{"formula": "gas-phase reaction BH2(NEt2) → BH3 + EtN=CHMe", "xc": "r2SCAN-D4//PBE0-D3(BJ)", "remark": "not checked against measurements; the saddle lies below the separated products", "Δ‡H at 298 K (one step) [kJ/mol]": 190.8}
{"formula": "electron-induced heterolytic cleavage of gas-phase Ge(CF₃) into the Ge cation and the CF₃ anion", "xc": "B2GP-PLYP-D3(BJ)//ωB97X-D3(BJ)", "remark": "not checked against measurements", "reaction threshold energy from thermochemistry at 0 K [eV]": 8.60}
{"formula": "Ta", "sg": "Im-3m", "case": "free-standing 0.66 nm thick (100) film, 4 atomic layers", "xc": "r²SCAN", "relaxed d_1,2 (top layer = 1) [Å]": 1.500, "relaxed d_2,3 (top layer = 1) [Å]": 1.662, "relaxed d_3,4 (top layer = 1) [Å]": 1.500}
{"formula": "the reaction CHC* → C2* + H* on Ru(0001)", "xc": "harmonic transition-state theory on rev-vdW-DF2", "remark": "this method missed its lab check on barriers", "log10 of the rate constant of the forward reaction in s⁻¹ at 200 °C": 0.7, "log10 of the rate constant of the forward reaction in s⁻¹ at 300 °C": 2.9, "log10 of the rate constant of the forward reaction in s⁻¹ at 400 °C": 4.5, "log10 of the backward rate constant in site⁻¹ s⁻¹ at 300 °C and unit coverages": 6.3}
{"formula": "subsurface interstitial Cl under the Si-terminated tetragonal MoSi2(112) surface", "case": "1.2 Cl atoms/nm², most stable site up to 2.15 Å deep", "xc": "RPBE on rescaled rev-vdW-DF2 geometries", "remark": "the same calculation in rev-vdW-DF2 missed its lab check on pure metals; a host atom moved far off its site; metastable, as a structure with a displaced host atom lies over 1 eV lower", "ΔE_abs = E(host + Cl) + ½ E(H₂, gas) − E(host) − E(HCl, gas) [eV]": 7.39, "energy relative to the Cl adatom [eV]": 8.64}
{"formula": "Ru₄BaSb₁₂", "sg": "Im3̄", "case": "r²SCAN geometry", "xc": "LAK", "average Fermi velocity [×10⁵ m/s]": 3.24}
{"formula": "an adlayer of atomic P on Al-terminated θ-CuAl2(001)", "case": "1.46 nm² cell", "xc": "rev-vdW-DF2", "remark": "not checked against measurements; the surface itself rearranges", "mean energy of formation per adsorbate from PH₃(g) and H₂(g) at 5.5 per nm² [eV]": -1.53, "mean energy of formation per adsorbate from PH₃(g) and H₂(g) at 6.2 per nm² [eV]": -1.40, "mean energy of formation per adsorbate from PH₃(g) and H₂(g) at 6.8 per nm² [eV]": -1.29, "mean energy of formation per adsorbate from PH₃(g) and H₂(g) at 8.2 per nm² [eV]": -1.05}
{"formula": "nitrided SiO2 on the polar faces of 4H-SiC", "case": "C atom (bonded to 1 O at 1.57 Å and 3 Si at 1.92 to 2.00 Å; 2.0 Å from the defect's centre; 0.8 Å into the 4H-SiC from the interface at the C face (000-1) of 4H-SiC) at interstitial H (charge +1; 0.8 Å into the amorphous SiO2 from the interface at the C face (000-1) of 4H-SiC) in a stack", "xc": "PBEsol ΔSCF on HSE06 geometries", "remark": "atoms' shifts narrowly missed their lab check; one small model of the interface; a final state kept from drawing electrons into an empty level", "C 1s chemical shift relative to the same atom in the absence of the defect [eV]": 0.78, "ΔEB^initial(C 1s) vs. the same atom without the defect [eV]": 0.87, "final-state relaxation contribution to the C 1s BE shift vs. the same atom with no defect [eV]": -0.09}
{"formula": "Si-I", "case": "B on a lattice site complexed with In on a lattice site (B_Si–In_Si), charge -1, spin 1/2, about C3v symmetry, nucleus: Si with 4 Si at 2.36 Å, 5.69 Å from the atom with the most spin, mean of 3 alike", "xc": "r2SCAN on HSE06 geometries", "remark": "the isotropic part lacks core polarization", "isotropic part of the ²⁹Si hyperfine tensor [MHz]": -7.52, "axial component b of the ²⁹Si hyperfine tensor (A∥ = a + 2b) [MHz]": -1.75}
{"formula": "polar Pca2₁ orthorhombic HfO₂", "case": "+2% biaxial strain relative to the polar phase's (011) plane, lowest-energy orientation for this phase", "xc": "r²SCAN", "remark": "not checked against measurements", "relative energy (polar Pca2_1 film = 0) [meV per formula unit]": 0.0}
{"formula": "InGaZnO₄ (amorphous)", "case": "Zn atom (bonded to 4 O; 3.53 Å from the defect) at interstitial H (charge -1; as H on metal; nearest metals Zn at 1.6 Å, Ga at 1.7 Å, Zn at 3.0 Å, Zn at 3.2 Å and Ga at 3.3 Å)", "xc": "HSE06 on r2SCAN geometries", "remark": "such values missed their lab check; a learned potential made the glass; usually not the lowest form at this charge", "⁶⁷Zn NMR quadrupolar coupling parameter C_Q [MHz]": 34.9}
{"formula": "ScSi", "sg": "Cmcm", "case": "(201)-oriented surface, axes: 4.0 × 9.9 × 3.7 Å", "xc": "rev-vdW-DF2", "remark": "not checked against measurements", "specific surface energy [J/m2]": 1.8}
{"formula": "NEt3 adsorbed on amorphous Si3N4 with 4.3 NH2 and 4.3 NH per nm²", "case": "coverage 0.86 × 10¹⁴ cm⁻², molecular state", "xc": "ωB97M-V//r2SCAN+rVV10", "remark": "not checked against measurements; one small patch, and a learned potential made the glass; the surface is metastable, as it has a lower form", "electronic adsorption energy ΔE_ads, exothermic negative [eV]": -0.72}
{"formula": "Hf(NMe2)4 adsorbed on a free monolayer of WSe2", "case": "coverage 0.66 × 10¹⁴ cm⁻², molecular state", "xc": "r2SCAN+rVV10", "remark": "not checked against measurements", "electronic adsorption energy ΔE_ads, exothermic negative [eV]": -0.72}
{"formula": "Si–O bond cleavage in SiF₃-OSi(OH)F₂ (a cluster model of SiO₂) by H₃PO₄ in aqueous solution", "case": "3 extra explicit H2O, [etchant] = 1 M, associative pathway", "xc": "ωB97M-V/SMD//B3LYP-D4", "remark": "this method missed its lab check; the change with temperature is unreliable", "activation free energy at 80 °C (largest rise from the reactants or any earlier minimum) [kJ/mol]": 48.8, "log10 of the Eyring rate constant per bond (s⁻¹) at 80 °C and 1 M etchant": 5.6, "activation free energy at 160 °C (largest rise from the reactants or any earlier minimum) [kJ/mol]": 67.9, "log10 of the Eyring rate constant per bond (s⁻¹) at 160 °C and 1 M etchant": 4.8}
{"formula": "In-Ga-Zn oxide (amorphous, 4:2:3 metal atomic ratio)", "case": "H atom (neighbours Ga at 1.59 Å (which has 3 O); nearest O at 2.42 and 2.50 Å) at an O vacancy holding two H (charge +2; as one H on metal and a hydroxyl; the missing O was bonded to 2 In and 2 Ga; nearest metals Ga at 1.8 Å, Ga at 2.2 Å, In at 2.4 Å, In at 2.5 Å and Zn at 3.5 Å)", "xc": "r²SCAN", "remark": "such values missed their lab check, which had only other elements; a learned potential made the glass", "²H quadrupole coupling constant C_Q [MHz]": 0.067, "electric-field-gradient (EFG) asymmetry η": 0.05}
{"formula": "free pair of neutral hydrogen and tin atoms", "case": "for the lowest-energy unrestricted determinant found", "xc": "scalar-relativistic r2SCAN", "⟨S²⟩ at 1.2 Å": 0.76, "⟨S²⟩ at 1.3 Å": 0.76, "⟨S²⟩ at 1.4 Å": 0.76}
{"formula": "reaction 1/2 [CoCl2]2(g) + 3/2 Si2H6(g) → CoSi2(s) + SiCl2(g) + 9/2 H2(g)", "xc": "RPBE//rev-vdW-DF2", "remark": "this method missed its lab check, putting depositions too far uphill", "electronic contribution to the reaction energy [eV]": -1.92, "reaction free energy at 200 °C with each gas at 1 bar [eV]": -3.73, "reaction free energy at 300 °C with each gas at 1 bar [eV]": -4.06, "reaction free energy at 400 °C with each gas at 1 bar [eV]": -4.40}
{"formula": "amorphous phase of Al₂O₃", "case": "one Ne atom, one amorphous cell, at its Al5O5 ring bottleneck, nearest atom 1.81 Å from the center in the gas-free matrix, minimum penetrant–matrix distance Ne–O 2.13 Å", "xc": "PBE0-D3(BJ) on r2SCAN+rVV10 geometries", "remark": "not checked against measurements; a learned potential made the glass; bonds of the glass change", "energy barrier for permeation from the gas phase to the highest saddle point on the most favourable path through the glass [eV]": 2.79, "migration energy Em (deepest site to the peak of the lowest-barrier path across the glass) [eV]": 2.25}
{"formula": "4H-SiC", "sg": "P63mc", "case": "H on C's site, 4H polytype, quasi-cubic (k) C site, charge +1, H relaxed off the site, no free-carrier scattering, 1e20 defects/cm³", "xc": "r2SCAN + T-matrix and Boltzmann transport", "remark": "this method missed its lab check on dopants that give free carriers; the defect's scattering is probably a little low", "phonon thermal conductivity normal to the c-axis at 300 K [W/m·K]": 129, "κph(300 K) along c [W/m·K]": 111}
{"formula": "In-Ga-Zn oxide (amorphous, 3:1:1 metal atomic ratio)", "case": "In atom (bonded to 5 O at 2.06 to 2.27 Å), no defects, quench #3", "xc": "r²SCAN", "remark": "such values missed their lab check, which had only other elements; a learned potential made the glass; the sign means little, as η is near 1", "¹¹⁵In quadrupolar coupling constant C_Q [MHz]": 242, "electric-field-gradient (EFG) asymmetry η": 1}
{"formula": "ZrO₂ + 6.25 at.% Ce (cation basis), orthorhombic Pbca, antipolar", "case": "+2% biaxial strain relative to the polar phase's (111) plane, lowest-energy orientation for this phase, one Zr₃₀Ce₂O₆₄ SQS cell", "xc": "r²SCAN", "remark": "not checked against measurements", "relative energy (polar Pca2_1 film = 0) [meV per formula unit]": 2.5}
{"formula": "SiGe (F-43m) with Al on 3.7% of the Ge sites (8.7×10²⁰ cm⁻³)", "case": "ordered alloy, periodic array of neutral dopants, at the undoped r2SCAN lattice, no spin-orbit coupling", "xc": "r²SCAN", "remark": "not checked against measurements", "position of the L conduction-band minimum relative to Ec before doping [eV]": 0.421, "change in L-valley energy upon doping, measured from the conduction band edge [eV]": 0.014}
{"formula": "uncovered (110) face of molybdenum", "case": "surface Mo atom (bonded to 10 Mo, and to Ru of the adsorbate; level with the adsorbate-free surface's top heavy atom; one of 2 alike) beside intact adsorbed Ru(EtCp)2, adsorbate coverage of 0.89 per nm²", "xc": "RPBE ΔSCF on r2SCAN+rVV10 geometries", "remark": "its lab check passed, but had no case like this; partly dissociated, with a bond stretched by over 18%", "Mo 3d5/2 binding energy (referenced to the Fermi level, calibrated to one measured line) [eV]": 227.64, "binding energy offset of the molybdenum 3d5/2 photoemission peak from the substrate's own peak [eV]": -0.25}
{"formula": "wurtzite GaN with Gd on 33.3% of the cation sites", "case": "(0001) film at -1% biaxial strain, one quasi-random Ga32Gd16N48 cell", "xc": "HSE06 on r2SCAN+rVV10 geometries", "remark": "this method missed its lab check; 4f levels left out", "theoretical band-gap energy (counting any defect levels) [eV]": 2.9}
{"formula": "HfZrO4", "sg": "P21", "case": "F on O's site, an ordered alloy, on the 2a site with 2 Zr + 1 Hf + 1 O neighbours at a mean 2.21 Å", "xc": "r2SCAN with HSE06 band edges + a polaron self-interaction correction", "remark": "a charge may not be stable; the host's gap may be too narrow; the carriers probably lie mostly on the host's atoms; this method missed its lab check", "(0/+) donor level above the valence band [eV]": 4.94, "donor ionization energy (0/+) [eV]": 0.77}
{"formula": "amorphous hydrogenated silicon with 10 at.% hydrogen content (simulated as H₁₂Si₁₀₈)", "case": "reaction Si-Si + H2 → Si-H + H-Si of one molecule with one Si-Si bond, at the bond with the lowest-energy activated complex found", "xc": "r2SCAN on r2SCAN+rVV10 geometries", "remark": "barely checked against measurements; a learned potential made the glass; probably about 0.2 eV too low, to judge by coupled cluster on molecules", "ΔE‡ relative to the molecule's lowest minimum beside the bond [eV]": 0.63}
{"formula": "reaction Ru(dmbd)(CO)3* → Ru(CH3C(CH2)C(CH2)CH2)(CO)3* + H* on Ru/Si-terminated CsCl-type RuSi(110)", "case": "dmbd: 2,3-dimethylbutadiene", "xc": "harmonic transition-state theory on optB88-vdW//rev-vdW-DF2", "remark": "the same calculation in rev-vdW-DF2 missed its lab check on barriers", "log10 of the rate constant of the forward reaction in s⁻¹ at 200 °C": 1.5, "log10 of the rate constant of the forward reaction in s⁻¹ at 300 °C": 3.5, "log10 of the rate constant of the forward reaction in s⁻¹ at 400 °C": 4.8, "log10 of the backward rate constant in site⁻¹ s⁻¹ at 300 °C and unit coverages": -3.1, "base-10 logarithm of the reactive sticking coefficient at 300 °C": -6.6}
{"formula": "aqueous-phase ligand substitution step [Pd(NH₂OH)(H₂O)₃]²⁺ + NH₂OH ⇄ [Pd(NH₂OH)₂(H₂O)₂]²⁺ + H₂O", "case": "ligand, in any protonation state: hydroxylamine", "xc": "ωB97M-V/SMD//B3LYP-D4 with 12 explicit outer waters", "remark": "this method missed its lab check; the method's mean absolute error on like measurements is 1.8 log units; a structure keeps a stray imaginary mode", "binding constant expressed as log10 K at 25 °C": 9.7, "standard reaction free energy ΔG° at 25 °C [kJ/mol]": -55.6}
{"formula": "Y substituting for Hf at the 180° domain wall on (010) in ferroelectric orthorhombic (Pca2_1) HfO₂", "case": "with the tetragonal pattern kept and the polar layers in register, at -1% biaxial strain across the polar axis, charge -1, defect at (0, 0, 0) of the non-polar parent's cell, one defect per 53 Å² of wall", "xc": "r2SCAN+rVV10", "smallest Y bond length, most stable domain-wall configuration [Å]": 2.19, "Y Bader charge at the energetically favoured wall site [e]": 2.25, "smallest Y bond length, lower-energy domain [Å]": 2.14, "Y Bader charge in the more stable domain [e]": 2.24}
{"formula": "Si₀.₅Ge₀.₅(100)-(2×1), with one Cl on each dimer atom", "case": "etch step (*Si)2GeCl2 + Cl(g) → (*Si)GeCl3 + *Si• (Cl• breaking the Ge-Si back bond, from the Ge side; once the site has reacted with 1 Cl2), four-coordinate germanium site, initial bond distances 2.14 and 2.24 Å to chlorine, 2.37 and 2.46 Å to silicon, 1.22 nm² cell", "xc": "rev-vdW-DF2//r2SCAN+rVV10", "remark": "not checked against measurements; includes the strain of a crowded layer; its electronic state is in doubt; one random arrangement of the alloy; without the halogen atom's spin-orbit coupling", "reaction energy ΔE = E(product) − E(separated reactants), most favorable site found [eV]": -2.11}
{"formula": "Nb₄KO₆", "sg": "P4/mmm", "case": "r²SCAN geometry", "xc": "GGA-PBEsol", "G/A (ballistic) across (001) [×10¹⁵ S/m²]": 0.371, "G/A (ballistic) across (100) [×10¹⁵ S/m²]": 0.415, "G/A (ballistic) across (110) [×10¹⁵ S/m²]": 0.363, "G/A (ballistic) across (101) [×10¹⁵ S/m²]": 0.438, "G/A (ballistic) across (111) [×10¹⁵ S/m²]": 0.396}